{"compound": "amorphous MoO₃ with 4.1 × 10¹⁴ OH/cm² (model of Mo native oxide)", "system": "reaction O-H* + SiMe2(NMe2)2 → O-SiMe2(NMe2)* + HNMe2 (SiMe2(NMe2)2 = bis(dimethylamino)dimethylsilane), surface cell area 1.46 nm²", "method": "rev-vdW-DF2//r2SCAN+rVV10", "remark": "not checked against measurements; one patch of a glass that a learned potential made", "E(separated products) − E(separated reactants) [eV]": -1.09}